First-principles data

NaLiMoO₄ (space group I4̄, tetragonal) by LAK (remark: doubtful: it includes the strain energy of another functional's geometry) => enthalpy of formation -2.32 eV atom⁻¹
CrCo₂ (space group Cmcm, orthorhombic), biaxially strained by +2% in the (001) plane by DFT-PBEsol => mean atomic volume 10.5 Å³ per atom